Computed values

| crystal | space group | case | theory | remark | result |
|---|---|---|---|---|---|
| Ca2PdZnP2 | #187 | - | HSE06 | doubtful: it includes the strain energy of another functional's geometry | enthalpy of formation -0.96 eV atom⁻¹ |
| Mo2IrSi3 | #123 | biaxially strained by +2% in the (110) plane | HSE03 | - | density of electronic states g(E) within roughly 0.2 eV on either side of the Fermi level 0.545 states/eV per atom; E(ε) − E(0) 9.210 meV atom⁻¹; mean in-plane stress σ_∥ (positive = tensile) 5.240 GPa |
| InAl5N4As2 | R3 | +0.8% biaxial strain in the (0001) plane | vdW-DF3-opt2 | - | mean atomic volume 16.2 A^3/atom |
| Zr6RuAlC4 | P-6m2 | - | PBEsol | - | density of electronic states g(E) within roughly 0.4 eV on either side of the Fermi level 0.371 states/eV per atom; Hill shear modulus 107.7 GPa; E_Hill 267.5 GPa; elastic constant C11 341.2 GPa; elastic constant C12 90.17 GPa; elastic constant C13 95.13 GPa |
| Hf2PdN | R-3m | - | PET-OMat-S (machine-learned potential) | - | softest optical mode frequency at q = 0 (negative if unstable) 72.75 cm^-1 |
| In6P5N | C222 | - | PBEsol | - | Hill shear modulus 32.96 GPa; E_Hill 86.05 GPa; isotropic Poisson ratio (VRH) 0.305; empirically estimated Vickers hardness 4.976 GPa; longitudinal acoustic velocity (polycrystalline average) 4.820 km s⁻¹; polycrystalline shear wave velocity 2.551 km s⁻¹ |
| Ba2LaSbO6 | #225 | - | HSE06 | - | calculated band gap 5.81 eV |
| Ag2ZnPbS4 | #82 | biaxially strained by -1% in the (001) plane | r2SCAN+rVV10 | - | mean atomic volume 23.2 A^3/atom |
| Te2SeSO8 | #8 | - | r2SCAN+D4 | - | conduction-band effective mass 0.56 mₑ |
| Ti3Zn2Si | #123 | - | PBEsol | without LO-TO splitting | highest optical phonon frequency at Γ 370 cm^-1 |
| Mg6RhIn2 | #189 | - | vdW-DF-cx | - | density of electronic states g(E) within roughly 0.2 eV on either side of the Fermi level 0.341 states/eV per atom |
| Na2AgCl3 | Immm | - | r2SCAN+rVV10 | - | mean atomic volume 21.3 A^3/atom |
| orthorhombic NiGe | Pnma | -3% uniaxial strain along [010] | r2SCAN+rVV10 | doubtful | E(ε) − E(0) 2.942 meV atom⁻¹ |
| Be2SnSiAs4 | #82 | - | PBEsol | - | mean atomic volume 20.3 A^3/atom |
| Rh3Al | P4/mbm | - | HSE06 | doubtful: it includes the strain energy of another functional's geometry | enthalpy of formation -0.63 eV atom⁻¹ |
| In2GaAlAs3P | Cm | +2% biaxial strain in the (001) plane, other dimensions held | HSE06 | - | calculated band gap 1.05 eV |
| BaAu2O2 | #141 | - | r2SCAN+D3(BJ)-ATM | - | relative permittivity ε_r (electronic contribution, averaged over directions) 5.964; static refractive index n(0) averaged over directions 2.442 |
| Sr5Mg | #123 | using the Ca5Mg cell parameters | PBEsol | doubtful | resistivity ρ at 300 K 78.2 μΩ cm |
| CdMg2O3 | P3m1 | - | r²SCAN | - | total (electronic + ionic) dielectric constant 7.0 |
| CaAg2SiSTe3 | #8 | - | r2SCAN+rVV10 | - | calculated min. direct gap 1.730 eV |
| Sn2SiSe6 | #148 | - | r2SCAN+D3(BJ) | - | theoretical density 5.530 g/cm³; ⟨d_NN⟩ 2.541 Å; unit-cell parameter a 6.437 Å; c-axis length 18.56 Å; average distance from the Si site to its 6 nearest neighbors 2.495 Å |
| Cd2GeTe4 | I-4 | on the lattice of Hg2GeTe4 | HSEsol | - | calculated band gap 1.29 eV |
| Pt4Si3Ge | Pm | -3% uniaxial strain along [001] | HSE06 | - | mean atomic volume 15.1 A^3/atom |
| Sr2CuAl | R3m | - | MACE-MPA-0 (machine-learned potential) | - | enthalpy of formation -0.14 eV atom⁻¹ |